Simulation summary

* InGaZnO<sub>4</sub> (amorphous, low density, 5.53 g/cm³), Ga atom (bonded to 4 O; 2.54 Å from the defect) at interstitial H (charge -1; as H on metal; nearest metals Ga at 1.5 Å, Ga at 2.5 Å, Ga at 2.6 Å, Zn at 3.2 Å and Ga at 3.4 Å): r2SCAN (remark: not checked against measurements; a learned potential made the glass; usually not the lowest form at this charge; includes a lasting rearrangement of the glass; without the cell's charged background, about 0.2 eV higher per unit of positive charge; with the core hole its sign may differ) Ga 1s BE shift (initial state only) vs. mean Ga BE of the defect-free film -0.49 eV, initial-state contribution to the Ga 1s binding energy shift, referenced to the same atom with no defect present -0.28 eV